the aqueous equilibrium [Ca(C6H6O7)(H2O)5] ⇌ [Ca(C6H5O7)(H2O)5]⁻ + H⁺, ligand, in any protonation state: citrate
functional: r2SCAN-D4/SMD//B3LYP-D4 with 12 explicit outer waters
remark: the same calculation in ωB97M-V/SMD missed its lab check; the method's mean absolute error on like measurements is 2.6 log units
−log Ka at 25 °C: 3.3

solution-phase equilibrium [Sc(C2H7O7P2)(H2O)6]²⁺ ⇌ [Sc(C2H6O7P2)(H2O)5]⁺ + H⁺ + H2O (solvent: water), ligand, in any protonation state: 1-hydroxyethane-1,1-diphosphonate
functional: ωB97M-V/SMD//B3LYP-D4 with 12 explicit outer waters
remark: this method missed its lab check; the method's mean absolute error on like measurements is 1.6 log units
−log Ka at 25 °C: -0.5
standard Gibbs free energy change for the reaction at 25 °C: -2.9 kJ/mol

formation of neutral [Ru(C3H2O4)(H2O)4] and H⁺ from the [Ru(C3H3O4)(H2O)4]⁺ cation in water, ligand, in any protonation state: malonate
functional: r2SCAN-D4/SMD//B3LYP-D4 with 12 explicit outer waters
remark: the same calculation in ωB97M-V/SMD missed its lab check; the method's mean absolute error on like measurements is 2.6 log units
−log Ka at 25 °C: 0.5

acid–base equilibrium [Rh(NH3)(H2O)5]³⁺ ⇌ H⁺ + [Rh(NH3)(OH)(H2O)4]²⁺ in aqueous medium
functional: ωB97M-V/SMD//B3LYP-D4 with 12 explicit outer waters
remark: this method missed its lab check; the method's mean absolute error on like measurements is 1.6 log units
−log Ka at 25 °C: 0.8
standard Gibbs free energy change for the reaction at 25 °C: 4.7 kJ/mol